Computed values

Compound & System & Method & Remark & Result \\
\hline
hydroxylated monoclinic ZrO2(-111) facet bearing 4.5 bridging OH groups per square nanometer & (1,3-cyclohexadiene)(p-cymene)ruthenium adsorbed, 1.33 nm² surface unit cell, gas-phase pressure of 10 Pa & transition-state theory on r2SCAN+rVV10 & not checked against measurements & log10 of the equilibrium fractional coverage by the intact molecule at 250 °C, ignoring reactions -4.2 \\
amorphous HfO2 with 6.7 OH per nm² & SiH3Cl adsorbed, 1.19 nm² cell, gas at 10 Pa & transition-state theory on optB88-vdW//r2SCAN+rVV10 & not checked against measurements; one patch of a glass that a learned potential made & log10 of the equilibrium fractional coverage by the intact molecule at 250 °C, ignoring reactions -8.1 \\
amorphous Al2O3 film surface with an areal OH density of 7.2/nm² & MoO2Cl2 adsorbed on a full inhibitor layer of (dimethylamino)dimethyl(3,3,3-trifluoropropyl)silane (bound by SiMe2(C2H4CF3)(NMe2) + H* → SiC5H10F3* + C2H7N; 1.8 per nm²), less one molecule per cell,, 1.11 nm² surface unit cell, gas-phase pressure of 10 Pa & transition-state theory on rev-vdW-DF2//r2SCAN+rVV10 & not checked against measurements; one patch of a glass that a learned potential made; the slab has a lower form; with estimated vibrations & log10 of the equilibrium fractional coverage by the intact molecule at 400 °C, ignoring reactions -3.7 \\
hydroxylated rutile SnO2(110) carrying 4.7 terminal OH per nm² and 4.7 bridging OH per nm² & tricarbonyl(2,3-dimethylbutadiene)ruthenium adsorbed, 1.29 nm² surface unit cell, gas-phase pressure of 10 Pa & transition-state theory on optB88-vdW//r2SCAN+rVV10 & not checked against measurements; sensitive to the slab's thickness & log10 of the equilibrium fractional coverage by the intact molecule at 250 °C, ignoring reactions -7.0 \\
Cu2O(100) with 5.6 bridging OH per nm² (a model of copper's native oxide), carrying the product of O-H* + Ru(EtCp)(NC4H4) → O-Ru(EtCp)* + pyrrole & H2 adsorbed, 1.43 nm² surface unit cell, gas-phase pressure of 10 Pa & transition-state theory on r2SCAN+rVV10 & not checked against measurements; the precursor's own reaction is doubtful & log10 of the equilibrium fractional coverage by the intact molecule at 250 °C, ignoring reactions -7.7 \\
4H-SiC(0001), with one OH on each top Si atom & bis(ethylbenzene)molybdenum adsorbed, 0.98 nm² cell, gas at 10 Pa & transition-state theory on r2SCAN+rVV10 & not checked against measurements; an electron probably moves on adsorption; on the hexagonally stacked one of this polytype's two terraces & log10 of the equilibrium fractional coverage by the intact molecule at 250 °C, ignoring reactions -6.3 \\
amorphous Si3N4, surface groups: 4.3 NH2/nm² + 4.3 NH/nm² & tricarbonyl(trimethylenemethane)ruthenium adsorbed on a full inhibitor layer of pinacolborane (bound by HBpin + H* → BC6H12O2* + H2; 1.7 per nm²), less one molecule per cell,, 1.16 nm² surface unit cell, gas-phase pressure of 10 Pa & transition-state theory on optB88-vdW//r2SCAN+rVV10 & not checked against measurements; one patch of a glass that a learned potential made; the slab has a lower form; with estimated vibrations & log10 of the equilibrium fractional coverage by the intact molecule at 250 °C, ignoring reactions -5.1 \\
wurtzite CoO(0001) with 5.7 bridging OH per nm² (a model of native cobalt oxide) & MoO2Cl2 adsorbed on a full inhibitor layer of acetylacetone (enol) (bound by Hacac + OH* → C5H7O2* + H2O; 2.8 per nm²), 1.40 nm² surface unit cell, gas-phase pressure of 10 Pa & transition-state theory on r2SCAN+rVV10 & not checked against measurements; with estimated vibrations & log10 of the equilibrium fractional coverage by the intact molecule at 400 °C, ignoring reactions 0.0 \\